Calculated properties

SrMgAl4 (space group #191), under uniaxial strain of -1% in the [11-20] direction by GGA-PBEsol (remark: doubtful: the k-mesh, or the interpolation on it, may be too coarse) => softest optical mode frequency at q = 0 (negative if unstable) 101.1 cm^-1
SrTiO3 (strontium titanate) (space group #148) by LDA => theoretical lowest direct bandgap 3.659 eV [lab value: SrTiO3 (Pm-3m): smallest direct gap 3.74 eV (photoelectrolysis quantum efficiency)]
Ta2PdSi2 (space group Immm), on the lattice of Zr2PdSi2 by PET-OMat-S (machine-learned potential) (remark: without LO-TO splitting) => highest-frequency Γ mode without LO–TO splitting 442 cm^-1
Nb4B2SnSe (space group #187) by MACE-MPA-0 (machine-learned potential) => ΔH_f -0.57 eV per atom
InAlGaP3 (space group Cc) by PET-OMAD-S (machine-learned potential) => G_H 36.96 GPa, Young's modulus E in the Hill approximation 95.20 GPa, highest Gamma-point phonon wavenumber of the calculated cell 425.7 cm^-1, excess enthalpy over a mechanical mixture of Cc InAl2P3 and Cc InGa2P3 1.770 meV per atom, VRH Poisson's ratio 0.288, Vickers hardness H_V from an empirical formula 5.582 GPa
CaZrIr2 (space group #123), ε_biax = -4.5% in the (001) plane by SOGGA (remark: doubtful) => DOS near E_F (about ±0.2 eV) 0.360 states/eV per atom, average electron speed at the Fermi level 7.324 10⁵ m/s
AuAsTe (space group Cm) by HSE06+D3(BJ) => theoretical E_g 0.00 eV
Li2BaS2 (space group I4/mmm) by WC => ΔH_f -1.67 eV per atom
Ga2S2Te (space group #109), under uniaxial strain of -1.5% in the [100] direction by GLLB-SC => theoretical lowest direct bandgap 3.528 eV
ordered Cs0.5K0.5Br0.5I0.5 (space group #160) by PBEsol+SOC => electron effective mass m* 0.35 m_0
Sn2In2Te5 (space group #164) by LDA => ΔH_f -0.26 eV per atom
VAu4 (space group #139) by rSCAN => theoretical E_g 0.00 eV
Cd3Y6Al2In (space group Immm) by r²SCAN => softest optical mode frequency at q = 0 (negative if unstable) 36.55 cm^-1
SrPtZnAl2 (space group #107) by PET-OMat-S (machine-learned potential) (remark: without LO-TO splitting) => highest-frequency Γ mode without LO–TO splitting 287 cm^-1
Co6Zn3Si2Ge (space group #65) by LDA => average volume per atom 10.7 Å³/atom
NiSnGe (space group #216) by r²SCAN => average volume per atom 17.7 Å³/atom